Computed values

With PBEsol ΔSCF on r2SCAN+rVV10 geometries, we obtain for a surface Mo atom (bonded to 14 Mo; 2.1 Å below the surface's top heavy atom; one of 16 alike) of pristine molybdenum (110) substrate a Mo 3d5/2 binding energy (referenced to the Fermi level, calibrated to one measured line) of 228.01 eV and a ΔBE(Mo 3d5/2) vs. the substrate peak of 0.12 eV.